First-principles data

HfZrO4 (HZO) (Cmmm), arsenic at an interstitial site by DD-RSH-CAM (remark: a lower state may be missing; the guest may have taken a host atom's site; this method missed its lab check) -> transition level (+3/-1) above Ev 4.42 eV, transition level (+3/-1) below Ec 2.03 eV